r²SCAN+SOC predicts that a (110) slab of Rh$_3$Cu$_4$ (space group I4/mmm) (9.4 Å thick film) has a density of states within about 0.2 eV of the Fermi energy of 1.226 states/eV per atom. PET-OMat-S (machine-learned potential) gives the Pd$_{Te}^{×}$ defect (site 2 of 2) in La$_4$IrPdTe$_2$ (space group P2/m) (supercell size: 32 atoms, reference: pure elements) a defect formation energy of 2.36 eV. r²SCAN+D3(BJ) gives SnWMoSe5S (space group Cm) a V/N of 22.1 Å3/atom. DD-RSH-CAM predicts that Sr3Ta2O8 (space group R-3m) has a median optical transition energy of 12.08 eV. hybrid DFT (HSE06) predicts that TiNb$_5$Ge$_3$ (space group R3) has an enthalpy of formation of -0.08 eV per atom. rVV10 predicts that a neutral Cl-on-S antisite in Mn2SCl2 (space group C2/m) (30-atom cell) has a calculated maximum bandgap in the neighbourhood of the Fermi energy of 1.317 eV and a calculated energy separation between the highest filled and lowest empty states of 0.000 eV. HSEsol predicts that a (100) slab of Fe$_4$Pd$_4$Ni (space group I4/mmm) (8.0 Å thick film) (remark: doubtful: the cells may be in different spin or electronic states, so their differences needn't come from the stated change) has a density of states within about 0.2 eV of the Fermi energy of 0.342 states/eV per atom and a spin polarization near the Fermi level of -40.14 %. hybrid DFT (HSE06) gives a (010) slab of NbW$_2$Mo$_3$ (space group Cmmm) (9.5 Å thick film) a density of states within about 0.2 eV of the Fermi energy of 1.060 states/eV per atom. DFT (PBEsol) gives BaSr$_4$O$_5$ (space group C2/m) a V/N of 17.6 Å3/atom. DFT (LDA) predicts that As substituting for S (site 2 of 3) in Ge8S3Se5 (space group Pm) (1 in 6) (remark: doubtful: it includes the strain energy of another functional's geometry) has a ΔE$_{sub}$ of 1.48 eV. AM05 predicts that the (110) surface of La2AlSi (space group P21/m) (10.0 Å film) has an electron work function of 2.14 eV. DFT (PBEsol) predicts that Ga substituting for B in CrB-type NbB (space group Cmcm) (1 in 14) has a density of states within about 0.4 eV of the Fermi energy of 0.249 states/eV per atom. DFT (r2SCAN) gives a (110) slab of IrRhNi$_2$Al$_4$ (space group P4/mmm) (6.2 Å thick film) a surface energy σ of 1.86 J/m². DFT (LDA) predicts that the Va$_{Nb}^{×}$ defect in TiNbCSn (space group P-3m1) (supercell size: 32 atoms, reference: pure elements) (remark: doubtful: it includes the strain energy of another functional's geometry) has a defect formation energy of 3.27 eV. r²SCAN+SOC predicts that a thin (001)-oriented layer of LuSn$_2$ (roughly 8 angstroms thick) has an electron work function of 4.01 eV. r²SCAN+rVV10 predicts that a (100) slab of ZrTi$_3$N$_4$ (space group I4/mmm) (4.3 Å thick film) (remark: doubtful) has a density of states within about 0.2 eV of the Fermi energy of 0.527 states/eV per atom. DFT (LDA) gives the Pb$_{Ti}$ defect in ZrTiTa$_2$N$_4$ (space group Pmm2) (1 out of 4) a density of states within about 0.4 eV of the Fermi energy of 0.369 states/eV per atom. AM05 gives Ba4LaSn3O12 (space group Im-3m) a density of states within about 0.4 eV of the Fermi energy of 0.569 states/eV per atom. DFT (PBEsol) predicts that the Al$_{Au}^{×}$ defect (12-fold site) in Au$_4$Ag$_3$Al (space group P4/mmm) (supercell size: 32 atoms, reference: pure elements) has a defect formation energy of -0.38 eV. PBEsol+DMFT predicts that epsilon-FeSi (space group P2$_1$3) has a largest lasting magnetic moment of any d shell in the paramagnetic regime of 0.272 Bohr magnetons and a largest equal-time local magnetic moment of any d shell of 1.602 Bohr magnetons. SCAN+rVV10 gives Ni$_2$AsSe$_2$ (space group P6$_3$/mmc) a density of states within about 0.2 eV of the Fermi energy of 0.453 states/eV per atom. r²SCAN+rVV10 predicts that the (11-20) surface of Ta2WMoP4 (space group P-6m2) (6.5 Å film) has an electron work function of 4.42 eV. r²SCAN+D3(BJ)-ATM gives the Y$_{In}^{×}$ defect in Y$_3$PtAu$_2$In$_3$ (space group P31m) (supercell size: 27 atoms, reference: pure elements) a defect formation energy of 0.51 eV. DFT (r2SCAN) predicts that Hf5MoFe4 (space group P4/mmm) has a V/N of 15.9 Å3/atom. DFT (PBEsol) gives the Va$_{In}^{×}$ defect (site 6 of 6) in In$_6$P$_2$As$_3$Sb (space group P1) (supercell size: 24 atoms, reference: pure elements) a defect formation energy of 3.08 eV. OFR2 gives the S_{i}⁰ defect in K1 Rb1 S4 Sb2 (space group C2) (32-atom cell) a calculated maximum bandgap in the neighbourhood of the Fermi energy of 1.214 eV and a calculated energy separation between the highest filled and lowest empty states of 1.214 eV. PET-OMat-S (machine-learned potential) predicts that the Va$_{Nb}^{×}$ defect (site 1 of 3) in a sheet of Nb$_3$WSe$_8$ (supercell size: 36 atoms, reference: pure elements) has a defect formation energy of 4.93 eV. r²SCAN+D3(BJ) gives AlGaGe$_2$Se$_2$ (space group P2/m) (remark: doubtful) a CBM effective mass of 0.16 m_0. hybrid DFT (HSE06) predicts that the Ga$_{Cd}$ defect in MgCdHg$_2$Te$_4$ (space group P-42m) (1 out of 4) has a calculated maximum bandgap in the neighbourhood of the Fermi energy of 0.856 eV and a calculated energy separation between the highest filled and lowest empty states of 0.000 eV. HSE12 predicts that a (010) slab of Y$_7$Pt$_2$Se$_2$ (space group Imm2) (15.1 Å thick film) has an electron work function of 3.66 eV. DFT (r2SCAN) predicts that a neutral N-on-B antisite in CsBC4N4 (space group I41/a) (40-atom cell) has an average outward displacement of the defect's nearest neighbors of 0.072 angstrom and a largest displacement of a host atom of 1.002 angstrom. hybrid DFT (HSE06) predicts that the Va$_{S}^{×}$ defect in a sheet of GaSF (48-site supercell) has a calculated maximum bandgap in the neighbourhood of the Fermi energy of 2.888 eV and a calculated energy separation between the highest filled and lowest empty states of 2.888 eV.